Calculated properties

[RPBE//r²SCAN+rVV10] OH-terminated amorphous SiO2 (4.1 OH/nm²), reaction O-H* + O-AlMe2* → (O)2AlMe* + CH4 (later ligand exchange; following O-H* + AlMe3 → O-AlMe2* + CH4; the grafted Al is bonded to one O and one OH of the surface), surface supercell of 1.45 nm² (remark: not checked against measurements; one patch of a glass that a learned potential made): ΔE_rxn (separated products) = -1.00 eV, pre-desorption reaction energy (to adsorbed products) = -0.89 eV, desorption energy of the volatile product = -0.11 eV
[r²SCAN + T-matrix and Boltzmann transport] MgO, Br-on-O substitution, +1 charge state, 1 × 10²⁰ defects per cm³, at 300 K within the relaxation time approximation, excluding scattering by free carriers (remark: this method missed its lab check on dopants that give free carriers; the defect's scattering is probably a little low): phonon frequency at 50% thermal conductivity accumulation = 5.6 THz, phonon MFP at 50% thermal conductivity accumulation = 30 nm
[binary-encounter-Bethe (BEB) theory on Hartree-Fock orbitals with an ωB97M-V threshold] gaseous SnH, name: tin monohydride (remark: not checked against measurements): total electron-impact ionization cross section at 8 eV = 0.211 Å², total electron-impact ionization cross section at 10 eV = 0.902 Å², total electron-impact ionization cross section at 12 eV = 1.86 Å², total electron-impact ionization cross section at 15 eV = 2.96 Å², total electron-impact ionization cross section at 20 eV = 4.36 Å², total electron-impact ionization cross section at 30 eV = 5.61 Å²
[transition-state theory on ωB97M-V//PBE0-D3(BJ)] gas-phase reaction Pt(MeCp)Me3 + H2O → Pt(MeCp)Me2(OH) + CH4 (remark: not checked against measurements; the barrier from the reactants' complex may be much higher): base-10 logarithm of the per-molecule reaction rate in s⁻¹ at 200 °C and p(co-reactant) = 100 Pa = -18.5, base-10 logarithm of the per-molecule reaction rate in s⁻¹ at 300 °C and p(co-reactant) = 100 Pa = -14.9, base-10 logarithm of the per-molecule reaction rate in s⁻¹ at 400 °C and p(co-reactant) = 100 Pa = -12.3
[ωB97M-V//ωB97X-D3(BJ)] gas-phase dissociation ZnEt(SiMe3)⁺ → ZnEt + SiMe3⁺ (remark: not checked against measurements): dissociation energy (T = 0 K) = 1.47 eV
[r2SCAN] amorphous In-Ga-Zn-O (In:Ga:Zn = 3:1:1), O atom (bonded to 2 In and 1 Ga; 2.94 Å from the defect) at an O vacancy (charge +2; the missing O was bonded to 4 In; nearest metals In at 2.4 Å, Ga at 2.4 Å, In at 2.6 Å, In at 2.7 Å and In at 2.7 Å) (remark: not checked against measurements; a learned potential made the glass; the structure isn't a minimum in HSE06; without the cell's charged background, about 0.2 eV higher per unit of positive charge; with the core hole its sign may differ): O 1s BE shift (initial state only) vs. mean O BE of the defect-free film = -0.01 eV, O 1s binding energy shift in the initial-state approximation, relative to the same atom without the defect = 0.14 eV
[transition-state theory with Eckart tunneling on CCSD(T)//ωB97X-D3(BJ)] the gas-phase ligand exchange AlF3 + Si2H6 → AlHF2 + SiH3SiH2F (remark: not checked against measurements): log₁₀ of the rate coefficient in cm³ molecule⁻¹ s⁻¹ at 100 °C in the high-pressure limit = -19.8, log₁₀ of the rate coefficient in cm³ molecule⁻¹ s⁻¹ at 200 °C in the high-pressure limit = -18.5, log₁₀ of the rate coefficient in cm³ molecule⁻¹ s⁻¹ at 300 °C in the high-pressure limit = -17.7, log₁₀ of the rate coefficient in cm³ molecule⁻¹ s⁻¹ at 400 °C in the high-pressure limit = -17.1
[r2SCAN] amorphous In-Ga-Zn-O (In:Ga:Zn = 10:1:1), In atom (bonded to 5 O at 2.06 to 2.21 Å) (the 3rd highest in coupling of 3 such), defect-free quenched configuration #1 (remark: such values missed their lab check, which had only other elements; a learned potential made the glass): ¹¹⁵In quadrupolar coupling constant C_Q = -280 MHz, EFG asymmetry parameter η = 0.42
[r2SCAN] amorphous InGaZnO4 cooled from the melt at 270 K/ps, Ga atom (bonded to 4 O; 3.61 Å from the defect) at an O vacancy (charge +2; the missing O was bonded to 1 In, 1 Ga and 2 Zn; nearest metals Ga at 2.2 Å, In at 2.4 Å, Zn at 2.7 Å, Zn at 2.9 Å and Ga at 3.3 Å) (remark: such values missed their lab check; a learned potential made the glass): ⁷¹Ga NMR quadrupolar coupling parameter C_Q = 7.4 MHz, EFG asymmetry parameter η = 0.45
[LAK on r²SCAN geometries] amorphous In-Zn oxide (In:Zn = 1:1), Zn atom (bonded to 4 O; 2.24 Å from the defect) at interstitial H (charge +1; as a hydroxyl; nearest metals Zn at 2.2 Å, Zn at 2.4 Å, Zn at 2.5 Å, In at 2.6 Å and In at 2.7 Å) (remark: such values missed their lab check; a learned potential made the glass; includes a lasting rearrangement of the glass): C_Q(⁶⁷Zn) = 18.6 MHz
[r²SCAN+rVV10 + spin-orbit coupling] single V atom substituted for S in free-standing monolayer 2H-MoS2 (remark: such values missed their lab check): donor level (+/0) above Ev = 0.28 eV, donor level (+/0) below Ec = 1.45 eV, (+1/0) charge transition level relative to the vacuum level = -5.85 eV, acceptor level (0/−) above Ev = 1.61 eV, acceptor level (0/−) below Ec = 0.12 eV, (0/-1) charge transition level relative to the vacuum level = -4.51 eV
[ωB97X-D3(BJ)] gaseous SiF3Cl, name: chlorotrifluorosilane: Si–F distance (center to ligand) = 1.572 Å, d(Si–Cl) = 2.000 Å, Cl-Si-F bond angle = 110 °, angle between two Si–F bonds = 109 °
[harmonic transition-state theory on r²SCAN+rVV10//rev-vdW-DF2] the reaction Ru(chd)* → Ru(cyclo[CH2CHCHCHCHCH])* + H* on Ru(0001), chd: 1,3-cyclohexadiene (remark: the same calculation in rev-vdW-DF2 missed its lab check on barriers; the barrier may be too low, as DFT didn't follow the whole path): 200 °C forward rate constant, log10(k/s⁻¹) = 8.2, 300 °C forward rate constant, log10(k/s⁻¹) = 9.1, 400 °C forward rate constant, log10(k/s⁻¹) = 9.7, log10 kb (s⁻¹ per site, unit coverages) at 300 °C = 3.5
[PBEsol + Kubo-Greenwood] NbSi2 (space group No. 180), O atoms dispersed at random in the lattice interstices, 12.2 defects per 100 lattice sites, static lattice, directionally averaged (remark: not checked against measurements): ρ0 = 281 μΩ-cm, residual electrical resistivity normalized by defect concentration = 23 μΩ cm per % of sites
[r²SCAN-D4//ωB97X-D3(BJ)] gaseous VO2F, name: fluorodioxovanadium (remark: not checked against measurements): vertical electron affinity = 2.34 eV, AEA = 2.68 eV
[B2GP-PLYP-D3(BJ)//ωB97X-D3(BJ)] the gas-phase dissociation CH2(SiMe3)2 → (CH3)2SiCH2Si(CH3)3 + CH3, parent molecule: bis(trimethylsilyl)methane (remark: not checked against measurements): ΔE_diss(0 K) = 3.83 eV
[r²SCAN+rVV10] a parallel bilayer of SnS2 on HfS2 with its upper layer shifted 5/6 of the cell's long diagonal from AbC CaB stacking, sites lettered from the bottom, anions in capitals, strained to a common lattice, AbC AbC is at 1/3 (remark: not checked against measurements): bilayer energy minus that of the AbC AbC stacking sequence = 47.50 meV per unit cell, vertical separation between the closest atomic planes of neighboring layers = 3.428 Å, dipole potential step (upper vacuum relative to lower vacuum) = 40.6 mV
[harmonic transition-state theory on RPBE//rev-vdW-DF2] reaction Al(iPr-amd)I2* → Al(iPr-amd)I* + I* on Al/Co-terminated CoAl(110), iPr-amd: N,N'-diisopropylacetamidinate (remark: the program warned about an electronic state): reactive sticking coefficient at 300 °C (log10) = 0.0
[rev-vdW-DF2//r²SCAN+rVV10] clean (110) facet of W, reaction [C2H3O2]* + Mo(PhEt)2 → [C2H3O2]Mo(PhEt)* + PhEt (Mo(PhEt)2 = bis(ethylbenzene)molybdenum) at a full inhibitor layer of acetic acid (bound by AcOH → C2H3O2* + ½ H2; 7.4 per nm²), less one molecule per cell,, supercell area of 1.48 nm² (remark: not checked against measurements): net reaction energy with reactants and products at infinite separation = 2.26 eV
[rev-vdW-DF2] Co/Si-terminated CoSi(100) with adsorbed SiF2 (remark: this method missed its lab check): ΔE_ads (negative for stable adsorption) = -2.13 eV, ΔE_form with HF, SiH4 and H2 gases as the energy reference = -3.23 eV
[HSE06-D3(BJ)//r²SCAN+rVV10] 2×1 reconstruction of the clean Si(001) surface, reaction PH3(g) → PH2* + H* (dissociative adsorption; PH2 goes to the Si atom and H to the Ga atom) at the two atoms of one dimer (bare Si and bare Ga), surface supercell of 2.36 nm² (remark: not checked against measurements): energy of reaction, from isolated reactants to product = -1.48 eV
[ωB97M-V//ωB97X-D3(BJ)] gas-phase ion-pair formation e⁻ + Si(NMe2)2(OiPr) → Si(NMe2)(OiPr)⁺ + NMe2⁻ + e⁻ (remark: not checked against measurements): thermochemical threshold at 0 K = 9.20 eV
[r²SCAN+rVV10] Mo_W in free-standing monolayer 2H-WSe2: equilibrium charge state at midgap = 0.00 e
[PBE0-D3(BJ)//ωB97X-D3(BJ)] gaseous tBuCOOH, name: pivalic acid: vertical ionization energy = 10.05 eV, adiabatic ionisation potential (AIP) = 9.61 eV
[transition-state theory on rev-vdW-DF2//r²SCAN+rVV10] clean (111) facet of Cu, (cyclopentadienyl)tris(dimethylamido)hafnium adsorbed on a full inhibitor layer of iodoethane (bound by EtI → C2H5* + I*; 2.7 per nm²), supercell area of 1.48 nm² (remark: not checked against measurements; with estimated vibrations): log10 k_des (k_des in s⁻¹) for desorption of the intact molecule at 150 °C = 12.1
[r2SCAN] Ir (space group Fm-3m), interstitial C: point-defect relaxation volume from a 216-site supercell calculation = 8.8 Å3, d_min(defect–Ir) = 2.03 Å, Bader charge of the C defect atom = -0.67 e
[r2SCAN] silver in place of an tantalum atom in amorphous Ta2N, average over sites (remark: a learned potential made the glass): net atomic charge of Ag from Bader analysis = -0.27 e, V_Bader(Ag) = 17.3 Å3, μ(Ag) = 0.0 Bohr magnetons, separation of the silver atom from its closest neighbor = 2.32 Å
[PBEsol ΔSCF on r²SCAN+rVV10 geometries] bare InP(110) surface, surface P atom (bonded to 3 In, and to Mo of the adsorbate; 0.4 Å below the adsorbate-free surface's top heavy atom) beside the adsorbed product of the step MoO2Cl2 → MoO2Cl* + Cl*, 0.68 nm⁻² coverage (remark: its lab check passed, but had no case like this; the product may have lower forms): phosphorus 2p3/2 ionisation energy referred to the adsorbate-free surface's vacuum level after calibration against a single measured line = 134.07 eV, P 2p3/2 chemical shift referenced to the substrate's own P 2p3/2 line = 0.56 eV
[PBEsol] Cl replacing Si at the (114)[1-10] STGB in C11b WSi2, one impurity atom per 0.82 nm² (remark: not checked against measurements): Rice-Wang change in cleavage work per impurity atom (negative when embrittling), impurity at its minimum-energy site on either cleaved surface = -3.54 eV
[r²SCAN-D4//rev-vdW-DF2] solid Ir(C13H19)(cod) (C13H19 has SMILES C=C(C)[CH-]C1=CCC2CC1C2(C)C), molecular crystal, space group P21, 4 formula units per primitive cell (remark: the same calculation in rev-vdW-DF2 missed its lab check on differences between like compounds): sublimation energy excluding zero-point and thermal contributions = 111.2 kJ/mol, estimated sublimation enthalpy ΔH_sub at 298 K (static ΔE_sub − 2RT) = 106.2 kJ/mol, static sublimation energy (D4 dispersion term only) = 82.5 kJ/mol
[r²SCAN ΔSCF] α-Al2O3 (space group R-3c), vacancy of O, charge +2, atom: O with 4 Al at 1.87 to 1.97 Å, 2.4 Å from the defect (remark: such values missed their lab check): O 1s XPS chemical shift relative to the defect-free host = 1.03 eV, initial-state O 1s binding-energy shift with respect to the pristine crystal = 1.21 eV, final-state contribution to the O 1s core-level shift relative to the perfect crystal = -0.18 eV
[r²SCAN + a Boltzmann size-effect model] ZrNi2Al5 (space group No. 139), (111)-oriented single crystal, current in the (111) plane at 90° to [1-10], completely diffuse boundary scattering at the surfaces (remark: not checked against measurements; its bulk resistivity comes from a calculation that missed its lab check): resistivity at 295 K for a film thickness of 5 nm = 69.0 μΩ-cm, resistivity at 295 K for a film thickness of 10 nm = 48.3 μΩ-cm, resistivity at 295 K for a film thickness of 20 nm = 36.9 μΩ-cm